Calculated properties

At the DFT-r2SCAN level, KCuZrS₃ (Cmcm, orthorhombic) shows an elastic stiffness C44 of 10.7 GPa, an elastic stiffness C55 of 37.4 GPa and an elastic stiffness C66 of 23.5 GPa.
According to DFT-r2SCAN, Sc4MgPt5 (P4/mmm) has an elastic stiffness C11 of 180 GPa, an elastic stiffness C12 of 133 GPa, an elastic stiffness C13 of 123 GPa, an elastic stiffness C33 of 191 GPa, an elastic stiffness C44 of 56.8 GPa and an elastic stiffness C66 of 63.1 GPa.
According to r2SCAN+rVV10, Bi₂S₃ (C2/m, monoclinic) has an elastic stiffness C46 of 0.1 GPa.
According to DFT-r2SCAN, Ti₅Bi (Cmmm, orthorhombic) has an elastic stiffness C11 of 128 GPa, an elastic stiffness C12 of 76.3 GPa, an elastic stiffness C13 of 100 GPa, an elastic stiffness C22 of 164 GPa, an elastic stiffness C23 of 72.7 GPa and an elastic stiffness C33 of 121 GPa.
According to DFT-r2SCAN, CaPdPtGa₂ (P4/nmm, tetragonal) has an elastic stiffness C11 of 109 GPa, an elastic stiffness C12 of 86.7 GPa, an elastic stiffness C13 of 108 GPa, an elastic stiffness C33 of 139 GPa, an elastic stiffness C44 of 34.1 GPa and an elastic stiffness C66 of 18.3 GPa.
At the r2SCAN+rVV10 level, C₆H₈CdN₁₀S₂ (P2₁/c, monoclinic) shows an elastic stiffness C11 of 38.2 GPa, an elastic stiffness C12 of 14.0 GPa, an elastic stiffness C13 of 17.5 GPa, an elastic stiffness C22 of 39.1 GPa, an elastic stiffness C23 of 9.8 GPa and an elastic stiffness C33 of 19.9 GPa.
At the DFT-r2SCAN level, La₁₂GaSi₅ (Immm, orthorhombic) shows an elastic stiffness C11 of 68.3 GPa, an elastic stiffness C12 of 26.5 GPa, an elastic stiffness C13 of 31.7 GPa, an elastic stiffness C22 of 83.0 GPa, an elastic stiffness C23 of 28.0 GPa and an elastic stiffness C33 of 63.8 GPa.
According to r2SCAN+U, Sr₆MgW₄O₁₈ (P1, triclinic) has an elastic stiffness C24 of -9.4 GPa, an elastic stiffness C25 of -3.6 GPa, an elastic stiffness C26 of 7.9 GPa, an elastic stiffness C34 of -3.8 GPa, an elastic stiffness C35 of -2.9 GPa and an elastic stiffness C36 of 6.1 GPa.